DFT results

When a 2D sheet of Al2SSe (two stacked monolayers, same orientation, selenium over hollow sites) is calculated with r²SCAN+D3(BJ), the E_vac − E_CBM is 4.0 eV.
We ran PBEsol on HfOSZr (P-6m2, hexagonal) (superlattice with a 2 + 2 repeat) and found that its density ρ is 9.213 g/cm^3, its mean NN distance is 2.418 angstrom, its unit cell dimension a is 3.180 angstrom, its lattice parameter c is 13.08 angstrom, its mean bond length at the Zr site for 6-fold coordination is 2.473 angstrom and its mean bond length at the Hf site for 6-fold coordination is 2.447 angstrom.
When WMo2 (Fmmm) is calculated with PET-MAD-S 1.6 (machine-learned potential), the E_form is 0.0 eV/atom.
When a 2D sheet of In2S4Zn is calculated with PBE+D3(BJ), the unit cell dimension a is 3.882 angstrom, the mean NN distance is 2.424 angstrom and the thickness between the outermost atoms is 9.467 angstrom.